DFT results

HSE06 run on amorphous Si–O (33.3 at.% Si and 66.7 at.% O), gallium incorporated on the silicon site (remark: this method failed its lab check; a learned potential made the glass; HSE06 spreads holes too much in silica; often metastable) finished: standard deviation over sites of the transition level above valence band (-1/-2) = 0.55 eV
r2SCAN+rVV10 run on amorphous As₀.₃₆Se₀.₃₁S₀.₃₃ (remark: a learned potential made the glass) finished: mean Born charge (As) = 1.91 e, mean Born charge (S) = -1.19 e, mean Born charge (Se) = -0.99 e
r2SCAN+rVV10 run on non-crystalline ZnInSnOx (Zn:In:Sn = 50:40:10) (remark: a learned potential made the glass; this method failed its lab check; its conductivities tend to be low) finished: Allen-Feldman thermal conductivity (100 K) = 0.449 W/(m K), Allen-Feldman thermal conductivity (150 K) = 0.580 W/(m K), Allen-Feldman thermal conductivity (200 K) = 0.669 W/(m K), Allen-Feldman thermal conductivity (250 K) = 0.730 W/(m K), Allen-Feldman thermal conductivity (400 K) = 0.819 W/(m K), Allen-Feldman thermal conductivity (500 K) = 0.846 W/(m K)
r2SCAN+rVV10 run on amorphous Sb37Ge6Te57 (remark: a learned potential made the glass; this method failed its lab check; its conductivities tend to be low) finished: Allen-Feldman thermal conductivity at 300 K = 0.159 W/(m K), thermal diffusivity at 300 K = 0.137 mm²/s
r2SCAN+rVV10 run on amorphous AlZrOxNy (Al:Zr = 79:21, O:N = 75:25) (remark: a learned potential made the glass; this method failed its lab check; its conductivities tend to be low) finished: Allen-Feldman thermal conductivity (100 K) = 0.494 W/(m K), Allen-Feldman thermal conductivity (150 K) = 0.772 W/(m K), Allen-Feldman thermal conductivity (200 K) = 0.987 W/(m K), Allen-Feldman thermal conductivity (250 K) = 1.15 W/(m K), Allen-Feldman thermal conductivity (400 K) = 1.42 W/(m K), Allen-Feldman thermal conductivity (500 K) = 1.50 W/(m K)
r2SCAN+rVV10 run on amorphous Al₀.₄₁B₀.₃₂Si₀.₂Zn₀.₀₇O₁.₅₆₅ (remark: a learned potential made the glass) finished: harmonic heat capacity (100 K) = 0.269 J/(g K), harmonic heat capacity (150 K) = 0.424 J/(g K), harmonic heat capacity (200 K) = 0.559 J/(g K), harmonic heat capacity (250 K) = 0.673 J/(g K), harmonic heat capacity (300 K) = 0.767 J/(g K), harmonic heat capacity (400 K) = 0.909 J/(g K)
r2SCAN with HSE06's shift run on amorphous Ge₀.₂Te₀.₅₃Se₀.₂₇ (remark: a learned potential made the glass; this method failed a lab check: Tauc gap, between like materials) finished: calculated Tauc gap = 0.957 eV
r2SCAN+rVV10 run on amorphous Hf₀.₆₇Sc₀.₃₃O₁.₈₃₅ (remark: a learned potential made the glass) finished: density = 7.841 g/cm³, Young's modulus = 138.917 GPa, mean coordination of the cations = 6.310, mean bond length = 2.107 Å, formation energy = -3.747 eV/atom
r2SCAN with HSE06's shift run on amorphous Si80Zn20 oxide (remark: a learned potential made the glass) finished: calculated Tauc gap = 5.215 eV, refractive index at 633 nm = 1.511
r2SCAN+rVV10 run on amorphous Ge₀.₂₈Te₀.₃₆Se₀.₃₆ (remark: a learned potential made the glass) finished: density = 4.810 g/cm³, Young's modulus = 17.210 GPa, mean coordination = 2.580, mean bond length = 2.516 Å, formation energy = -0.075 eV/atom
r2SCAN+rVV10 run on amorphous SiYAlOxNy (Si:Y:Al = 85:9:6, O:N = 63:37) (remark: a learned potential made the glass; this method failed its lab check; its conductivities tend to be low) finished: Allen-Feldman thermal conductivity at 300 K = 0.997 W/(m K), thermal diffusivity at 300 K = 0.518 mm²/s
r2SCAN+rVV10 run on amorphous In68Ga32 oxide (remark: a learned potential made the glass; this method failed its lab check; its conductivities tend to be low) finished: Allen-Feldman thermal conductivity (100 K) = 0.438 W/(m K), Allen-Feldman thermal conductivity (150 K) = 0.570 W/(m K), Allen-Feldman thermal conductivity (200 K) = 0.659 W/(m K), Allen-Feldman thermal conductivity (250 K) = 0.720 W/(m K), Allen-Feldman thermal conductivity (400 K) = 0.812 W/(m K), Allen-Feldman thermal conductivity (500 K) = 0.840 W/(m K)
HSE06 run on amorphous ZrO2, Se on Zr's site, mean over sites (remark: this method missed its lab check; a learned potential made the glass) finished: vertical level above valence band (charge -1 to 0) = 1.23 eV, vertical level below conduction band (charge -1 to 0) = 3.98 eV
r2SCAN+rVV10 run on amorphous Ge70Zr30 oxide (remark: a learned potential made the glass; this method failed its lab check; its conductivities tend to be low) finished: Allen-Feldman thermal conductivity (600 K) = 0.799 W/(m K)
r2SCAN+rVV10 run on amorphous Ge₀.₁₁As₀.₃₆Se₀.₅₃ (remark: a learned potential made the glass) finished: density = 4.376 g/cm³, Young's modulus = 16.566 GPa, mean coordination = 2.590, mean bond length = 2.425 Å, formation energy = -0.078 eV/atom
r2SCAN+rVV10 run on amorphous Si₀.₆₈Y₀.₂₄Sr₀.₀₈O₁.₈ (remark: a learned potential made the glass; this method failed its lab check; its conductivities tend to be low) finished: Allen-Feldman thermal conductivity at 300 K = 0.729 W/(m K), thermal diffusivity at 300 K = 0.378 mm²/s
r2SCAN+rVV10 run on amorphous SiBaBLaOxNy (Si:Ba:B:La = 84:6:5:5, O:N = 78:22) (remark: a learned potential made the glass) finished: harmonic heat capacity (100 K) = 0.221 J/(g K), harmonic heat capacity (150 K) = 0.344 J/(g K), harmonic heat capacity (200 K) = 0.450 J/(g K), harmonic heat capacity (250 K) = 0.539 J/(g K), harmonic heat capacity (300 K) = 0.615 J/(g K), harmonic heat capacity (400 K) = 0.729 J/(g K)
r2SCAN+rVV10 run on amorphous C-H (47 at.% H, balance C, ρ = 1.715 g/cm³) (remark: a learned potential made the glass) finished: harmonic heat capacity (500 K) = 1.78 J/(g K), harmonic heat capacity (600 K) = 2.06 J/(g K)
r2SCAN run on amorphous Fe₀.₇₅W₀.₁B₀.₁₅ (remark: a learned potential made the glass) finished: density = 9.05 g/cm³
r2SCAN+rVV10 run on amorphous Ta₀.₆₇Bi₀.₂₁Al₀.₀₆W₀.₀₆O₂.₂₆ (remark: a learned potential made the glass) finished: mean Born charge (Al) = 3.31 e, mean Born charge (Bi) = 4.51 e, mean Born charge (O) = -2.43 e, mean Born charge (Ta) = 6.02 e, mean Born charge (W) = 5.80 e
HSE06 run on amorphous As41Ga14Te45 (remark: a learned potential made the glass) finished: calculated gap without tail states = 1.459 eV
HSE06 run on amorphous Te–O (33.3 at.% Te and 66.7 at.% O), oxygen-site vacancy, mean over sites (remark: this method failed its lab check; a learned potential made the glass) finished: transition level above valence band (+2/+1) = 2.47 eV, transition level below conduction band (+2/+1) = 1.45 eV, transition level above valence band (+1/0) = 1.58 eV, transition level below conduction band (+1/0) = 2.35 eV, transition level above valence band (0/-1) = 3.00 eV, transition level below conduction band (0/-1) = 0.92 eV
r2SCAN run on amorphous Fe56B22P22 (remark: a learned potential made the glass; this method failed its lab check) finished: vibrational thermal conductivity at 300 K = 0.71 W/(m K)
r2SCAN+rVV10 run on amorphous Ti64Si36 oxide (remark: a learned potential made the glass) finished: density = 3.22 g/cm³